Al3O4F (Cmcm, #63); r2SCAN; mass density 3.36 g cm⁻³; E_coh 6.16 eV per atom
WMoO6 (P21/m); r²SCAN+U; mass density 6.03 g cm⁻³; decomposition energy (negative if stable) 58 meV/atom
MoO(PO4) (P4/n); r2SCAN; mass density 4.18 g cm⁻³; decomposition energy (negative if stable) 12 meV/atom; E_coh 5.55 eV per atom [experiment: density = 4.06 g/cm³ (single crystal, directly measured density)]
SrV11As8O35 (P4, #75); r²SCAN+U; mass density 3.92 g cm⁻³; decomposition energy (negative if stable) 43 meV/atom